DFT results

SrPdAg4 in P-6m2 by r2SCAN meta-GGA => ΔHf -0.27 eV/atom
LaAu3F12 in R-3c by r2SCAN meta-GGA => rate of change of the band gap with pressure 26.7 meV/GPa, calculated ∂Eg/∂(ln V) -0.76 eV, calculated aV (lowest direct gap) -0.75 eV, bulk modulus B 28.5 GPa
Sc6PdSn2 in P-62m by r2SCAN meta-GGA => colour parameter L* 71, a* -5, CIELAB b* 0.00, CIE 1976 a,b chroma 5
Y6CuAl2 in P4_2/mnm by r2SCAN meta-GGA => ε2^inter(0.5 eV) 77, ε2^inter(0.75 eV) 50, ε2^inter(1 eV) 37, ε2^inter(1.25 eV) 26, ε2^inter(1.5 eV) 20, ε2^inter(2 eV) 17
DyMnO3 in P63cm by HSE06 hybrid DFT (remark: 4f levels left out) => calculated band gap 2.60 eV
Sr2La4As3N2 in I4/mmm by r²SCAN+rVV10 => C_abs/V of a small sphere in water (400–700 nm) 6.7 μm²/μm³, C_abs/V of a small sphere in water (700–1350 nm) 1.6 μm²/μm³
K2Fe(AsO4)2 in P-3 by r²SCAN+U => average net Bader charge per K atom 0.88 e, average net Bader charge per Fe atom 2.07 e, average net Bader charge per As atom 2.80 e, average net Bader charge per O atom -1.18 e
La2Pd9Sn4 in P-3m1 by r2SCAN meta-GGA => bare conduction-electron plasma energy Ep 4.17 eV, smallest principal value of unscreened ħω_p 2.55 eV, lowest plasmon frequency 12.01 eV, quasi-static Q_LSPR (−ε1/ε2) at 633 nm 0.75, opaque-surface solar absorptance α_sol 37 %, daylight transmission at 10 nm thickness 46 %